DFT-PBEsol gives AlCu2Ti (No. 225) (under biaxial strain of +2.4% in the (111) plane, other dimensions fixed) an electronic density of states near the Fermi level (within about 0.2 eV) of 0.448 states/eV per atom, a mean carrier speed at the Fermi energy of 4.761 10⁵ m/s, a strain energy of 15.40 meV per atom and an average in-plane stress (σ_xx + σ_yy)/2 (tensile > 0) of 7.840 GPa.
vdW-DF-C09 gives Pd3InSn2 (P4mm) an electronic density of states near the Fermi level (within about 0.2 eV) of 0.269 states/eV per atom.
SCAN predicts that Co5IrTaTi (No. 25) has an electronic density of states near the Fermi level (within about 0.2 eV) of 0.696 states/eV per atom.
DFT-HSE06 predicts that In3AsSb2 (No. 8) has an electronic density of states near the Fermi level (within about 0.2 eV) of 0.344 states/eV per atom.
r2SCAN+rVV10 predicts that layered perovskite MoSr2O4 (No. 139) (under +2.4% shear between [110] and [001]) has an electronic density of states near the Fermi level (within about 0.2 eV) of 0.337 states/eV per atom.
WC gives NbTa (Cmmm) an electronic density of states near the Fermi level (within about 0.2 eV) of 1.447 states/eV per atom and a mean carrier speed at the Fermi energy of 5.254 10⁵ m/s.
LAK predicts that LaTiFe2Ge2 (P-3m1) has an electronic density of states near the Fermi level (within about 0.2 eV) of 0.546 states/eV per atom.
MS1 gives Mn2FePtNi2 (P4mm) an electronic density of states near the Fermi level (within about 0.2 eV) of 0.469 states/eV per atom, a spin polarization near the Fermi level of -32.63 % and a largest local spin magnetic moment μ_spin of 3.770 μB.
rSCAN gives PtNb (No. 221) an electronic density of states near the Fermi level (within about 0.2 eV) of 1.461 states/eV per atom and a mean carrier speed at the Fermi energy of 4.521 10⁵ m/s.
TPSS gives cubic NbSrO3 (-1% (001) biaxial strain) an electronic density of states near the Fermi level (within about 0.2 eV) of 0.236 states/eV per atom.
WC predicts that AlPt2Mn (No. 65) (+2% (010) biaxial strain) (remark: not the ground state) has an electronic density of states near the Fermi level (within about 0.2 eV) of 0.442 states/eV per atom, a mean carrier speed at the Fermi energy of 4.851 10⁵ m/s, a spin polarization near the Fermi level of -4.67 % and a largest local spin magnetic moment μ_spin of 3.753 μB.
mBEEF predicts that TaMoIr2Co4 (Amm2) has an electronic density of states near the Fermi level (within about 0.2 eV) of 0.413 states/eV per atom, a spin polarization near the Fermi level of 2.49 % and a largest local spin magnetic moment μ_spin of 1.286 μB.